Simulation summary

compound & symmetry & system & functional & remark & result \\
\hline
C1 Mo2 & Pbcn & V solute, Δμ$_i$ ≤ 0 and vacancy E$_f$ ≥ 0 as the only bounds on the rich limits, no limits from other compounds & PBEsol on r2SCAN geometries & not checked against measurements & equilibrium activation energy for diffusion by the interstitial mechanism, relative to its most stable site (Mo-rich limit) 5.68 eV; equilibrium activation energy for diffusion by the interstitial mechanism, relative to its most stable site (C-rich limit) 5.98 eV \\
N1 Ti2 & P4$_2$/mnm & Ir solute, Δμ$_i$ ≤ 0 and vacancy E$_f$ ≥ 0 as the only bounds on the rich limits, no limits from other compounds & PBEsol on r2SCAN geometries & not checked against measurements; a lower, disordered structure isn't counted; this route is in doubt & equilibrium activation energy for diffusion by the interstitial mechanism, relative to its most stable site (Ti-rich limit) 2.26 eV; equilibrium activation energy for diffusion by the interstitial mechanism, relative to its most stable site (N-rich limit) 4.47 eV \\
N1 Ta2 & P$\bar{3}$1m & Sb solute, Δμ$_i$ ≤ 0 and vacancy E$_f$ ≥ 0 as the only bounds on the rich limits, no limits from other compounds & optB86b-vdW on r2SCAN geometries & not checked against measurements & equilibrium activation energy for diffusion by the interstitial mechanism, relative to its most stable site (Ta-rich limit) 5.60 eV; equilibrium activation energy for diffusion by the interstitial mechanism, relative to its most stable site (N-rich limit) 7.15 eV \\
Ni3 Si1 & Pm$\bar{3}$m & Mn solute, Δμ$_i$ ≤ 0 and vacancy E$_f$ ≥ 0 as the only bounds on the rich limits, no limits from other compounds & PBEsol on r2SCAN geometries & not checked against measurements & equilibrium activation energy for diffusion by the interstitial mechanism, relative to its most stable site (Ni-rich limit) 4.62 eV; equilibrium activation energy for diffusion by the interstitial mechanism, relative to its most stable site (Si-rich limit) 4.88 eV \\